Calculated properties

With r2SCAN shifted to the HSE06 gap, we obtain for Li2Sr3Zn2P4 in P-3m1, trigonal an index of refraction at 589 nm for light polarized perpendicular to the c-axis of 3.15 and a n (E ∥ c, λ = 589 nm) of 3.21.